Formula	Space group	Case	Method	Result
copper aluminum titanium oxide CuAlTi$_2$O$_6$	R3, #146	uniaxial strain ∥ [1$\bar{1}$00]: -2%	DFT (PBE)	theoretical band gap 0.97 eV
Mg3CuO4	Pm-3m	-1% biaxial strain in the (001) plane	optB88-vdW	electronic DOS in a window of about ±0.2 eV centered on the Fermi energy 0.166 states/eV per atom